Computed values

Ga3AlN4 in Pmn21, (110) surface / r²SCAN / γ_surf: 2.0 J/m^2
lithium yttrium copper telluride Li2YCu2Te4 in P-3m1, gap: HSE06, wavelength: 248, period: 100, width: 30, height: 150 / Meep, on r2SCAN / extinction ratio of the wire-grid polariser at a wavelength of 248 nm: 40.9 dB / WGP transmission T (λ = 248 nm): 41 %